Simulation summary

* Cl substituting for Si at the coincidence interface of tetragonal MoSi2(110) with Ti-terminated TiN(111), most stable site, one solute atom per 0.71 nm², matched at 4:9 surface cells, rotated by 0.1°, TiN strained by 0.9% and 0.6%: r²SCAN (remark: an idealized interface, with no sites tried inside the TiN) shortest Cl-Ti distance from the solute 2.29 Å, shortest Cl-Mo distance from the solute 2.49 Å, shortest Cl-Si distance from the solute 2.67 Å, q_Bader of the Cl solute -0.81 e, Hirshfeld magnetic moment of the chlorine solute 0.00 μ_B, chlorine solute atomic volume from Voronoi analysis 14.4 Å³